Simulation summary

Within BLYP, InKCs2Cl6 in R-3 is found to have a formation energy of -1.75 eV per atom.

Within DFT (PBEsol), LaY5N6 in C2/m is found to have a formation energy of -1.74 eV per atom.

Within PET-OMat-S (machine-learned potential), LaN in P63/mmc is found to have a formation energy of -1.35 eV per atom. Experimentally, LaN (rock salt, Fm-3m) has a formation enthalpy of -302 kJ/mol.

Sc3As2Se in Immm was studied in OFR2, where its formation energy equals -1.64 eV per atom.

HfTi5CN5 in P3m1 was studied in SevenNet-0 (machine-learned potential), where its formation energy equals -1.65 eV per atom.

Within HSE06 hybrid DFT, Hg2AgBSe4 in Pmn21 is found to have a formation energy of -0.24 eV per atom.

Within DFT-LDA, Zr4Sn3HfC2 in Fmmm (remark: doubtful: it includes the strain energy of another functional's geometry) is found to have a formation energy of 0.07 eV per atom.

Within r2SCAN meta-GGA, AuVTi2 in Ama2 is found to have a formation energy of -0.30 eV per atom.